Calculations on a C atom (in a molecule with no bond to the surface; bonded to N and 3 C; one of 2 alike) of intact adsorbed W(NtBu)2(NMe2)2 on α-cristobalite SiO2(101) slab terminated by 2.4 Me3SiO and 2.4 OH groups per nm² of surface (coverage 0.61 per nm²) with HSE06 ΔSCF on r²SCAN+rVV10 geometries (remark: its lab check passed, but had no case like this; one of several forms of this termination) yield a C 1s core ionization energy (relative to the vacuum level of the surface with no adsorbate, calibrated using one experimental peak) of 290.50 eV.
Calculations on a C atom (in a molecule with no bond to the surface; bonded to O and 2 C; one of 2 alike) of intact adsorbed 2,2,6,6-tetramethyl-3,5-heptanedione (enol) on hydroxylated (0001) surface of α-Al2O3 with a bridging OH density of 15.3 nm⁻² (coverage 0.73 per nm²) with r²SCAN ΔSCF on r²SCAN+rVV10 geometries (remark: its lab check passed, but had no case like this; less sure, as electrons probably drifted into a level that the hole pulls down) yield a C 1s core ionization energy (relative to the vacuum level of the surface with no adsorbate, calibrated using one experimental peak) of 291.91 eV.
With PBEsol ΔSCF on r²SCAN+rVV10 geometries, we obtain for a C atom (bonded to O and Co, and to 3 Ir of the surface) of intact adsorbed Co(CO)3(NO) on (2×2) phase of fcc-site O on Ir(111) at 1/4 ML coverage (coverage 0.98 per nm²) (remark: its lab check passed, but had no case like this; partly dissociated, with a bond stretched by over 18%; at best metastable, as a reacted form is lower) a C 1s binding energy (referenced to the Fermi level, calibrated to one measured line) of 285.42 eV.
Calculations on a C atom (bonded to 2 H, C and S) of intact adsorbed BuSH on clean (-111)-oriented monoclinic HfO2 surface (coverage 0.76 per nm²) with HSE06 ΔSCF on r²SCAN+rVV10 geometries (remark: its lab check passed, but had no case like this) yield a C 1s core ionization energy (relative to the vacuum level of the surface with no adsorbate, calibrated using one experimental peak) of 290.84 eV.
With PBEsol ΔSCF on r²SCAN+rVV10 geometries, we obtain for a C atom (in a molecule with no bond to the surface; bonded to 2 H and 2 C) of intact adsorbed EtCOOH on (0001) face of beta-Si3N4 bearing 6.0 NH2 and 6.0 NH species per square nanometre (coverage 0.67 per nm²) (remark: its lab check passed, but had no case like this) a C 1s core ionization energy (relative to the vacuum level of the surface with no adsorbate, calibrated using one experimental peak) of 289.56 eV.
Calculations on a C atom (bonded to 3 H and C) of intact adsorbed acetic acid on pristine Ta(110) (coverage 0.81 per nm²) with RPBE ΔSCF on r²SCAN+rVV10 geometries (remark: at best metastable, as a reacted form is lower) yield a C 1s binding energy (referenced to the Fermi level, calibrated to one measured line) of 285.48 eV.
With PBEsol ΔSCF on r²SCAN+rVV10 geometries, we obtain for a C atom (bonded to H and 2 C, and to Ru of the surface; C-C 1.44 to 1.48 Å, C-surface Ru 2.17 Å; one of 2 alike) of intact adsorbed Mo(C6H6)2 on pristine Ru(0001) (coverage 0.99 per nm²) (remark: its lab check passed, but had no case like this; partly dissociated, with a bond stretched by over 18%; at best metastable, as a reacted form is lower) a C 1s binding energy (referenced to the Fermi level, calibrated to one measured line) of 283.95 eV.
Calculations on a C atom (bonded to 2 C and Si, and to Mo of the surface) of intact adsorbed SiPh(OMe)3 on pristine Mo(110) (coverage 0.65 per nm²) with RPBE ΔSCF on r²SCAN+rVV10 geometries (remark: its lab check passed, but had no case like this) yield a C 1s binding energy (referenced to the Fermi level, calibrated to one measured line) of 284.01 eV.
Calculations on a C atom (bonded to 2 C and N) of intact adsorbed aniline on bare, unpassivated (101) surface of the anatase polymorph of TiO2 (coverage 0.86 per nm²) with r²SCAN ΔSCF on r²SCAN+rVV10 geometries yield a C 1s core ionization energy (relative to the vacuum level of the surface with no adsorbate, calibrated using one experimental peak) of 291.29 eV.
With r²SCAN ΔSCF on r²SCAN+rVV10 geometries, we obtain for a C atom (in CH3; bonded to 3 H, and to 3 Cu of the surface; one of 2 alike) of the adsorbed product of the step AlMe* → Al* + Me* (earlier: AlMe3 monomer dissociates at its bond to Me, then the fragment gives Me to the face) on pristine Cu(111) (coverage 1.14 per nm²) (remark: its lab check passed, but had no case like this; the product may have lower forms) a C 1s binding energy (referenced to the Fermi level, calibrated to one measured line) of 283.62 eV.
Calculations on a surface C atom (bonded to H and 3 C; 0.1 Å above the adsorbate-free surface's top heavy atom) beside reacted SiH4 (split into SiH3 (on C) and H (on C)) on bare diamond(100), with symmetric dimers (2×1) (coverage 0.99 per nm²) with HSE06 ΔSCF on r²SCAN+rVV10 geometries (remark: its lab check passed, but had no case like this; other products may be lower) yield a C 1s core ionization energy (relative to the vacuum level of the surface with no adsorbate, calibrated using one experimental peak) of 290.58 eV and a C 1s binding energy shift relative to the substrate peak of -0.42 eV.
With HSE06 ΔSCF on r²SCAN+rVV10 geometries, we obtain for a C atom (in C2H3O2; bonded to 3 H and C) of reacted acetic acid (split into C2H3O2 (on Zn) and H (on F)) on fluorinated wurtzite ZnO(0001), with 5.6 bridging F per nm² (coverage 0.92 per nm²) (remark: its lab check passed, but had no case like this; the slab has an unscreened polarization field; the slab's own field lowers the top's lines by roughly 0.2 eV against the substrate's; other products may be lower) a C 1s core ionization energy (relative to the vacuum level of the surface with no adsorbate, calibrated using one experimental peak) of 290.65 eV.
With PBEsol ΔSCF on r²SCAN+rVV10 geometries, we obtain for a C atom (bonded to 2 H, C and Si) of intact adsorbed (3-aminopropyl)triethoxysilane on hydroxylated monoclinic ZrO2(-111) surface (4.5 bridging OH/nm²) (coverage 0.75 per nm²) (remark: its lab check passed, but had no case like this; a bond of the surface opens) a C 1s core ionization energy (relative to the vacuum level of the surface with no adsorbate, calibrated using one experimental peak) of 289.85 eV.
Calculations on a C atom (in a molecule with no bond to the surface; bonded to O and W; one of 6 alike) of intact adsorbed W(CO)6 on amorphous InGaZnO4 with 6.9 OH per nm² (coverage 0.86 per nm²) with PBEsol ΔSCF on r²SCAN+rVV10 geometries (remark: its lab check passed, but had no case like this; one small patch, and a learned potential made the glass; the surface is metastable, as it has a lower form) yield a C 1s core ionization energy (relative to the vacuum level of the surface with no adsorbate, calibrated using one experimental peak) of 292.26 eV.
Calculations on a C atom (in C2H6N; bonded to 3 H and N; one of 2 alike) of the adsorbed product of the step Ti(NMe2)4 → Ti(NMe2)3* + NMe2* on clean GaAs(110) surface (coverage 0.74 per nm²) with PBEsol ΔSCF on r²SCAN+rVV10 geometries (remark: its lab check passed, but had no case like this; the product may have lower forms) yield a C 1s core ionization energy (relative to the vacuum level of the surface with no adsorbate, calibrated using one experimental peak) of 289.98 eV.
Calculations on a C atom (bonded to 3 H and C) of intact adsorbed EtSH on bare Pt(111) (coverage 0.94 per nm²) with PBEsol ΔSCF on r²SCAN+rVV10 geometries (remark: its lab check passed, but had no case like this) yield a C 1s binding energy (referenced to the Fermi level, calibrated to one measured line) of 284.29 eV.
With RPBE ΔSCF on r²SCAN+rVV10 geometries, we obtain for a C atom (bonded to O and W, and to 2 Co of the surface; one of 3 alike) of intact adsorbed W(CO)6 on pristine Co(0001) (coverage 1.19 per nm²) (remark: its lab check passed, but had no case like this; at best metastable, as a reacted form is lower) a C 1s binding energy (referenced to the Fermi level, calibrated to one measured line) of 285.54 eV.